Computed values

VFe2AlB4 (space group Pmmm) was studied in DFT-r2SCAN, where its V 3d PDOS at E_F (states/eV/V atom) equals 0.61, its Fe 3d PDOS at E_F (states/eV/Fe atom) equals 0.40, its Al 3p PDOS at E_F (states/eV/Al atom) equals 0.060 and its B 2p PDOS at E_F (states/eV/B atom) equals 0.046.

Within DFT-r2SCAN, SrMnN3 (space group Cmcm) is found to have a Sr 4d PDOS at E_F (states/eV/Sr atom) of 0.071, a Mn 3d PDOS at E_F (states/eV/Mn atom) of 0.60 and a N 2p PDOS at E_F (states/eV/N atom) of 0.19.

Within DFT-r2SCAN, FeCu5Ga2 (space group P4/mmm) is found to have a Fe 3d PDOS at E_F (states/eV/Fe atom) of 1.30, a Cu 3d PDOS at E_F (states/eV/Cu atom) of 0.097, a Ga 4s PDOS at E_F (states/eV/Ga atom) of 0.055 and a Ga 4p PDOS at E_F (states/eV/Ga atom) of 0.30.

Within DFT-r2SCAN, Ba3Mg3Al8 (space group Immm) is found to have a Ba 5d PDOS at E_F (states/eV/Ba atom) of 0.30 and an Al 3p PDOS at E_F (states/eV/Al atom) of 0.23.

Within DFT-r2SCAN, Pd3Sn2Sb (space group Cmcm) is found to have a Pd 4d PDOS at E_F (states/eV/Pd atom) of 0.33, a Sn 5s PDOS at E_F (states/eV/Sn atom) of 0.090, a Sn 5p PDOS at E_F (states/eV/Sn atom) of 0.47, a Sb 5s PDOS at E_F (states/eV/Sb atom) of 0.059 and a Sb 5p PDOS at E_F (states/eV/Sb atom) of 0.47.

LaRuSn (space group C2/m) was studied in DFT-r2SCAN, where its La 5d PDOS at E_F (states/eV/La atom) equals 0.20, its La 4f PDOS at E_F (states/eV/La atom) equals 0.051, its Ru 4d PDOS at E_F (states/eV/Ru atom) equals 0.54, its Sn 5s PDOS at E_F (states/eV/Sn atom) equals 0.028 and its Sn 5p PDOS at E_F (states/eV/Sn atom) equals 0.24.

Within DFT-r2SCAN, ScZrAs (space group P4/nmm) is found to have a Sc 3d PDOS at E_F (states/eV/Sc atom) of 1.41, a Zr 4d PDOS at E_F (states/eV/Zr atom) of 0.95, an As 4s PDOS at E_F (states/eV/As atom) of 0.005 and an As 4p PDOS at E_F (states/eV/As atom) of 0.044.

Within DFT-r2SCAN, Y6CoAs2 (space group Imm2) is found to have an Y 4d PDOS at E_F (states/eV/Y atom) of 0.51, a Co 3d PDOS at E_F (states/eV/Co atom) of 0.32, an As 4s PDOS at E_F (states/eV/As atom) of 0.009 and an As 4p PDOS at E_F (states/eV/As atom) of 0.056.

Within DFT-r2SCAN, Ba2Au4GeSi3 (space group P-4m2) is found to have a Ba 5d PDOS at E_F (states/eV/Ba atom) of 0.43, an Au 5d PDOS at E_F (states/eV/Au atom) of 0.14, a Ge 4s PDOS at E_F (states/eV/Ge atom) of 0.095, a Ge 4p PDOS at E_F (states/eV/Ge atom) of 0.40 and a Si 3p PDOS at E_F (states/eV/Si atom) of 0.57.

Within DFT-r2SCAN, Rh2IrGe4 (space group C2/m) is found to have a Rh 4d PDOS at E_F (states/eV/Rh atom) of 0.37, an Ir 5d PDOS at E_F (states/eV/Ir atom) of 0.32, a Ge 4s PDOS at E_F (states/eV/Ge atom) of 0.032 and a Ge 4p PDOS at E_F (states/eV/Ge atom) of 0.28.

Within r2SCAN+U, A-site-ordered perovskite TmCu3Mn4O12 is found to have a Tm 5d PDOS at E_F (states/eV/Tm atom) of 0.005, a Cu 3d PDOS at E_F (states/eV/Cu atom) of 0.051, a Mn 3d PDOS at E_F (states/eV/Mn atom) of 0.39 and an O 2p PDOS at E_F (states/eV/O atom) of 0.074.

Ag9In4 (space group P-43m) was studied in DFT-r2SCAN, where its Ag 4d PDOS at E_F (states/eV/Ag atom) equals 0.026, its In 5s PDOS at E_F (states/eV/In atom) equals 0.060 and its In 5p PDOS at E_F (states/eV/In atom) equals 0.26.

Within DFT-r2SCAN, Co3Pd (space group I4/mmm) is found to have a Co 3d PDOS at E_F (states/eV/Co atom) of 0.62 and a Pd 4d PDOS at E_F (states/eV/Pd atom) of 0.22.

Within r2SCAN+rVV10, Ag3ReBr6Cl2 (space group C2/m) is found to have an Ag 4d PDOS at E_F (states/eV/Ag atom) of 0.42, a Re 5d PDOS at E_F (states/eV/Re atom) of 0.65, a Br 4p PDOS at E_F (states/eV/Br atom) of 0.25 and a Cl 3p PDOS at E_F (states/eV/Cl atom) of 0.50.

BaMg2AgGa (space group I4mm) was studied in DFT-r2SCAN, where its Ba 5d PDOS at E_F (states/eV/Ba atom) equals 1.14, its Ag 4d PDOS at E_F (states/eV/Ag atom) equals 0.036, its Ga 4s PDOS at E_F (states/eV/Ga atom) equals 0.041 and its Ga 4p PDOS at E_F (states/eV/Ga atom) equals 1.17.

Within DFT-r2SCAN, LaPd2Au (space group R-3m) is found to have a La 5d PDOS at E_F (states/eV/La atom) of 0.62, a La 4f PDOS at E_F (states/eV/La atom) of 0.042, a Pd 4d PDOS at E_F (states/eV/Pd atom) of 0.12 and an Au 5d PDOS at E_F (states/eV/Au atom) of 0.094.

Within DFT-r2SCAN, TlNiPu2S4 (space group Cmcm) is found to have a Tl 6s PDOS at E_F (states/eV/Tl atom) of 0.002, a Tl 6p PDOS at E_F (states/eV/Tl atom) of 0.032, a Ni 3d PDOS at E_F (states/eV/Ni atom) of 0.90, a Pu 6d PDOS at E_F (states/eV/Pu atom) of 0.11, a Pu 5f PDOS at E_F (states/eV/Pu atom) of 0.61 and a S 3p PDOS at E_F (states/eV/S atom) of 0.066.

In2Ti3Se6 (space group P-1) was studied in DFT-r2SCAN, where its In 5s PDOS at E_F (states/eV/In atom) equals 0.050, its In 5p PDOS at E_F (states/eV/In atom) equals 0.024, its Ti 3d PDOS at E_F (states/eV/Ti atom) equals 0.56 and its Se 4p PDOS at E_F (states/eV/Se atom) equals 0.067.

Within r2SCAN+rVV10, La2Ge2Bi (space group P4/mbm) is found to have a La 5d PDOS at E_F (states/eV/La atom) of 0.47, a La 4f PDOS at E_F (states/eV/La atom) of 0.11, a Ge 4s PDOS at E_F (states/eV/Ge atom) of 0.030, a Ge 4p PDOS at E_F (states/eV/Ge atom) of 0.25, a Bi 6s PDOS at E_F (states/eV/Bi atom) of 0.024 and a Bi 6p PDOS at E_F (states/eV/Bi atom) of 0.40.

Within DFT-r2SCAN, Ba2LaF8 (space group Immm) is found to have a Ba 5d PDOS at E_F (states/eV/Ba atom) of 0.017, a La 5d PDOS at E_F (states/eV/La atom) of 0.013, a La 4f PDOS at E_F (states/eV/La atom) of 0.013 and a F 2p PDOS at E_F (states/eV/F atom) of 0.58.

SrNiGa3 (space group Cmcm) was studied in DFT-r2SCAN, where its Sr 4d PDOS at E_F (states/eV/Sr atom) equals 0.27, its Ni 3d PDOS at E_F (states/eV/Ni atom) equals 0.42, its Ga 4s PDOS at E_F (states/eV/Ga atom) equals 0.033 and its Ga 4p PDOS at E_F (states/eV/Ga atom) equals 0.23.

Ba2PdPt3Ge4 (space group P-4m2) was studied in DFT-r2SCAN, where its Ba 5d PDOS at E_F (states/eV/Ba atom) equals 0.46, its Pd 4d PDOS at E_F (states/eV/Pd atom) equals 0.30, its Pt 5d PDOS at E_F (states/eV/Pt atom) equals 0.30, its Ge 4s PDOS at E_F (states/eV/Ge atom) equals 0.047 and its Ge 4p PDOS at E_F (states/eV/Ge atom) equals 0.54.

Ta2VGa2 (space group P4/mbm) was studied in DFT-r2SCAN, where its Ta 5d PDOS at E_F (states/eV/Ta atom) equals 0.40, its V 3d PDOS at E_F (states/eV/V atom) equals 0.89, its Ga 4s PDOS at E_F (states/eV/Ga atom) equals 0.004 and its Ga 4p PDOS at E_F (states/eV/Ga atom) equals 0.078.

Within DFT-r2SCAN, HfNiSb (space group P-6m2) is found to have a Hf 5d PDOS at E_F (states/eV/Hf atom) of 1.17, a Ni 3d PDOS at E_F (states/eV/Ni atom) of 0.59, a Sb 5s PDOS at E_F (states/eV/Sb atom) of 0.015 and a Sb 5p PDOS at E_F (states/eV/Sb atom) of 0.11.